DFT results

When a substrate-free GeO2 film (tetragonal rutile, P42/mnm) with (001) orientation and 3 layers of cations (symmetry-restricted, without adsorbates) is calculated with r2SCAN+rVV10 (remark: not checked against measurements; keeps its phase only while its symmetry is held), the surface stress along the cell's 4.40 Å edge (positive if tensile) is 4.14 N/m, the surface stress perpendicular to the cell's 4.40 Å edge (positive if tensile) is 4.13 N/m and the magnitude of the shear surface stress along the cell's 4.40 Å edge is 4.51 N/m. We ran r2SCAN+rVV10 on one molybdenum atom on an unsupported 1T-ZrS2 monolayer with two sulfur vacancies, one on each side, at the closest possible distance (at the relaxed adatom position) and found that its Bader charge of Mo is -0.27 e, its Hirshfeld moment of Mo is 1.25 μB, its net spin moment is 2 μB, its shortest Mo-S distance is 2.39 Å and its shortest Mo-Zr distance is 2.69 Å. We ran r2SCAN-D4/SMD//B3LYP-D4 with no outer waters on the conversion of [Hg(H2O)6]²⁺ to dissolved [Hg(C3H3O4)(OH)(H2O)2] in water with uptake of one C3H2O4²⁻ and loss of 3 H2O (ligand, in any protonation state: malonate) (remark: the same calculation in ωB97M-V/SMD missed its lab check; the method's mean absolute error on like measurements is 8.8 log units) and found that its log10 of the binding constant at 25 °C is 19.0. We ran ωB97M-V//ωB97X-D3(BJ) on gaseous SeH(NCO) (name: hydrido(isocyanato)selenium) (remark: not checked against measurements) and found that its vertical ionization energy is 9.29 eV, its adiabatic ionization energy is 9.11 eV and its adiabatic electron affinity is 1.55 eV.